Computed values

- TiAu2 (space group Immm): r2SCAN shear modulus 49 GPa, Young's modulus 135 GPa
- intermetallic MoRu2Be20 (space group Fd-3m, cubic): r2SCAN shear modulus 110 GPa, Young's modulus 263 GPa
- scandium tungsten boride ScW3B4 (space group Pmm2, orthorhombic): r2SCAN shear modulus 206.9 GPa, Young's modulus 497 GPa
- intermetallic BaHgPb (space group P6_3/mmc, hexagonal): r2SCAN shear modulus 18 GPa, Young's modulus 46 GPa
- intermetallic CaPtBe (space group P6_3/mmc, hexagonal), NM calculation: r2SCAN shear modulus 32 GPa, Young's modulus 86 GPa
- Sc3Ni9In4 (space group Pm-3m): r2SCAN shear modulus 51.4 GPa, Young's modulus 137 GPa
- yttrium rhodium telluride Y3RhTe4 (space group Amm2, orthorhombic): r²SCAN+rVV10 shear modulus 26 GPa, Young's modulus 66 GPa
- tungsten cobalt boride WCo3B2 (space group P6/mmm, hexagonal): r2SCAN shear modulus 186 GPa, Young's modulus 469 GPa
- lead aluminum tantalum oxide Pb2AlTaO6 (space group Fm-3m, cubic): r2SCAN shear modulus 101 GPa, Young's modulus 257 GPa
- niobium tungsten carbide NbWC2 (space group P-6m2, hexagonal): PBE shear modulus 184 GPa, Young's modulus 463 GPa
- NaBF4 (space group P3121): PBE shear modulus 8.3 GPa, Young's modulus 20 GPa
- AuCu3-type In3Y (space group Pm-3m, cubic), NM calculation: r2SCAN shear modulus 26 GPa, Young's modulus 68 GPa
- LiGdW2B6 (space group Pm): r2SCAN shear modulus 130 GPa, Young's modulus 317 GPa
- barium mercury telluride BaHgTe2 (space group Pnma, orthorhombic): r²SCAN+rVV10 shear modulus 12 GPa, Young's modulus 32 GPa
- β-Al2Ca3N4: r2SCAN shear modulus 76 GPa, Young's modulus 188 GPa
- CuTlSb2Te4 (space group Cmc2_1, orthorhombic): r²SCAN+rVV10 shear modulus 13 GPa, Young's modulus 34 GPa